Computed values

LaCuSe2 in P21/c by a fit to the RPA's screening (on r²SCAN's bands) → inverse range of the dielectric screening 1.28 Å⁻¹
AsSe2 in P21 by a fit to the RPA's screening (on r²SCAN's bands) → inverse range of the dielectric screening 1.20 Å⁻¹
zinc-blende CdS in F-43m by a fit to the RPA's screening (on r²SCAN's bands) → inverse range of the dielectric screening 1.22 Å⁻¹
rhombohedral LaRhF6 in R-3 by a fit to the RPA's screening (on r²SCAN's bands) → inverse range of the dielectric screening 1.38 Å⁻¹
Ga7AlO12 in P-1 by a fit to the RPA's screening (on r²SCAN's bands) → inverse range of the dielectric screening 1.45 Å⁻¹
chalcopyrite-type ZnSnSb2 by a fit to the RPA's screening (on r²SCAN's bands) → inverse range of the dielectric screening 1.12 Å⁻¹
tetragonal Cu2MgGeTe4 in I-42m by a fit to the RPA's screening (on r²SCAN's bands) → inverse range of the dielectric screening 1.15 Å⁻¹
CaGa2Te4 in Cccm by a fit to the RPA's screening (on r²SCAN's bands) → inverse range of the dielectric screening 1.15 Å⁻¹
tetragonal Ca2ZnSi2O7 in P-421m by a fit to the RPA's screening (on r²SCAN's bands) → inverse range of the dielectric screening 1.42 Å⁻¹
orthorhombic GaSI in Pca21 by a fit to the RPA's screening (on r²SCAN's bands) → inverse range of the dielectric screening 1.18 Å⁻¹
Y2Be2SiO7 in P-421m by a fit to the RPA's screening (on r²SCAN's bands) → inverse range of the dielectric screening 1.46 Å⁻¹
Ag2MgGeTe4 in I-4 by a fit to the RPA's screening (on r²SCAN's bands) → inverse range of the dielectric screening 1.13 Å⁻¹
trigonal AlGeSe3 in P-31m by a fit to the RPA's screening (on r²SCAN's bands) → inverse range of the dielectric screening 1.21 Å⁻¹
Sr6ScAl(BO3)6 in R-3 by a fit to the RPA's screening (on r²SCAN's bands) → inverse range of the dielectric screening 1.45 Å⁻¹
orthorhombic KLaNb2O7 in Amm2 by a fit to the RPA's screening (on r²SCAN's bands) → inverse range of the dielectric screening 1.35 Å⁻¹
YSbSe3 in Pnma by a fit to the RPA's screening (on r²SCAN's bands) → inverse range of the dielectric screening 1.23 Å⁻¹